Simulation summary

Compound, Space group, Method, Result
ordered Cd0.25Zn0.75Sb2O4, C2, r2SCAN+rVV10, volume 15.7 Å³ per atom
Rb2ErGaF6, Fm-3m, r2SCAN+rVV10, shear modulus 10 GPa; Young's modulus 28 GPa